LiGaSiTeSe3 in P1, triclinic
functional: r2SCAN+rVV10
volume: 25 Å³/atom

Ba4Mn4(P2NO6)(P2O7)3 in P1, triclinic
functional: r2SCAN+U
volume: 13 Å³/atom